Computed values

Bi ad-cluster of 4 atoms on Mo(110), most favorable adsorption geometry found, cluster unreacted with the surface by RPBE (remark: the same calculation in r2SCAN+rVV10 missed its lab check; a much lower form may have been missed) → binding energy per atom against isolated adatoms (positive if bound) -0.14 eV, energy to detach one atom as an isolated adatom -0.21 eV, binding energy per atom against free atoms (positive if bound) 3.60 eV, energy to split into adsorbed clusters of 2 and 2 atoms -0.30 eV
isolated neutral F–Ba atom pair, lowest electronic state found, head-on collision, vs. center-of-mass energy by scalar-relativistic CCSD(T) (remark: not checked against measurements) → distance of closest approach (at 3000 eV) 0.3266 Å